{"formula": "zinc-blende indium(III) phosphide", "sg": "F4̄3m", "case": "Si at the In position next to a vacancy on the P sublattice, charge +1, spin 1/2, about Cs symmetry, nucleus: P with 4 In at 2.55 to 2.57 Å, 6.28 Å from the atom with the most spin, mean of 2 alike", "xc": "DD-PBE0 on HSE06 geometries", "remark": "the isotropic part lacks core polarization", "isotropic ³¹P hyperfine coupling a [MHz]": 33.9, "axial ³¹P hyperfine coupling b (A∥ = a + 2b) [MHz]": 6.30}
{"formula": "zinc-blende gallium(III) phosphide", "sg": "F4̄3m", "case": "Si at the Ga position next to Te at the P position, charge +1, spin 1/2, about C3v symmetry, nucleus: P with 4 Ga at 2.36 to 2.37 Å, 5.88 Å from the atom with the most spin, mean of 6 alike", "xc": "PBEsol on HSE06 geometries", "remark": "this charge is never the stable one; rough, as it's sensitive to the k-mesh; the isotropic part lacks core polarization; in a test radical the isotropic part was over 25% off the all-electron value", "isotropic ³¹P hyperfine coupling a [MHz]": 21.7, "axial ³¹P hyperfine coupling b (A∥ = a + 2b) [MHz]": 1.06}